| Crystal | Space group | System | Theory | Elastic stiffness constant C$_{11}$ [GPa] | Elastic stiffness constant C$_{12}$ [GPa] | Elastic stiffness constant C$_{13}$ [GPa] | Elastic stiffness constant C$_{33}$ [GPa] | Elastic stiffness constant C$_{44}$ [GPa] |
|---|---|---|---|---|---|---|---|---|
| AgBiSiSe4 | I-4 | on the lattice of AgInSiSe4 | r2SCAN | 59.01 | 42.90 | 34.11 | 42.80 | -9.11 |